First-principles data

Zn₈SnGe₃O₁₆ (space group Cm) by rigid-ion Morse (force field) (remark: doubtful: the cell isn't fully relaxed) => bulk modulus 152 GPa
NaScPb₂O₆ (space group R3), ε_biax = +1% in the (10-10) plane, all other strains zero by PBEsol => energy relative to the unstrained cell 1.968 meV/atom, mean in-plane stress, positive in tension 2.319 GPa
AlGa₂PSb₂ (space group I-4m2) by PBEsol => formation energy -0.15 eV/atom
ScSbSe (space group P4/nmm) by rSCAN => volume 24.4 Å³/atom
MnFe₂Si (space group Fm-3m), uniaxial strain ε = -0.75% along [001] by PBEsol (remark: without LO-TO splitting) => highest zone-center phonon frequency 352 cm-1
CaZnO₂ (space group P-4m2) by r²SCAN => theoretical smallest direct gap 2.416 eV
BaHfSb₂O₈ (space group C2/m) by SevenNet-0+D3(BJ) (machine-learned potential) (remark: without LO-TO splitting) => highest zone-center phonon frequency 820 cm-1
AgZrTa (space group Cmme) by WC (remark: doubtful: it includes the strain energy of another functional's geometry) => formation energy 0.01 eV/atom